| Crystal | System | Method | Remark | CBM depth below vacuum [eV] |
|---|---|---|---|---|
| SnPtS4 | nanosheet | DFT-PBEsol | - | 4.9 |
| Sn2SSe | sheet, +2.4% uniaxial strain along a shortest lattice vector, other dimensions held | SCAN | - | 3.4 |
| Bi2SeTe2 | nanosheet | DFT-PBEsol | - | 4.6 |
| Mg2SiSe6S | nanosheet, -0.75% biaxial strain in its plane | DFT-PBE | doubtful: the cells may differ in a second way, such as a distortion that only some of them made, so their differences needn't come from the stated change | 5.1 |
| SnBiGaSe4 | nanosheet, on the lattice of SnBiSbSe4 | DFT (LDA) | doubtful | 5.6 |
| BiSbSe3 | sheet, -2% uniaxial strain along a shortest lattice vector | DFT (LDA) | doubtful | 5.2 |
| ordered GaSe0.25S0.75 | nanosheet, +1.6% uniaxial strain in its plane, at right angles to a shortest lattice vector, other dimensions held | DFT-PBEsol | doubtful | 3.9 |
| BiI3 | sheet | DFT (LDA) | - | 4.1 |
| MoSe2 | sheet | rev-vdW-DF2 | - | 3.9 |
| ordered W0.5Mo0.5O3 | nanosheet, +2% biaxial strain in its plane | hybrid DFT (HSE06) | doubtful | 7.1 |
| ZrS2 | sheet | DFT (LDA) | - | 5.6 |
| ScTeCl | nanosheet, -1% uniaxial strain along a shortest lattice vector | HSEsol | - | 4.7 |